Simulation summary

[r²SCAN] orthorhombic Y₂HfS₅ [Pbam]: G = 46 GPa, Young's modulus (Y) = 117 GPa
[r²SCAN] monoclinic Y₂O₂(SO₄) [C2/c]: G = 52 GPa, Young's modulus (Y) = 139 GPa
[r2SCAN+U] orthorhombic Mg₁₃NbV₆F₄₀ [Pmmm]: G = 37 GPa, Young's modulus (Y) = 100 GPa
[r²SCAN] orthorhombic Mn₂Co₃Ge [Cmmm]: G = 106 GPa, Young's modulus (Y) = 266 GPa
[r2SCAN+rVV10] tetragonal Sr₄Sb₂S [I4̄2d]: G = 19 GPa, Young's modulus (Y) = 47 GPa
[r2SCAN+U] Mg3CdV4F16 [Cmmm]: G = 36 GPa, Young's modulus (Y) = 96 GPa
[r²SCAN] Ca2As2O7 [C2/c]: G = 37 GPa, Young's modulus (Y) = 97 GPa
[r²SCAN] Ho4PtTl [F-43m]: G = 30 GPa, Young's modulus (Y) = 78 GPa